Calculated properties

1. Ag3ScF7 [Cm]: r²SCAN mean Bader basin volume (Ag) 18.2 Å³, mean Bader basin volume (Sc) 8.2 Å³, mean Bader basin volume (F) 13.1 Å³
2. VRh [Cmmm]: r²SCAN mean Bader basin volume (V) 9.6 Å³, mean Bader basin volume (Rh) 17.3 Å³
3. Pr5Ga3 [P4/ncc]: r²SCAN mean Bader basin volume (Pr) 27.0 Å³, mean Bader basin volume (Ga) 32.4 Å³
4. FeRuP [P4/nmm]: r²SCAN mean Bader basin volume (Fe) 9.5 Å³, mean Bader basin volume (Ru) 14.2 Å³, mean Bader basin volume (P) 13.1 Å³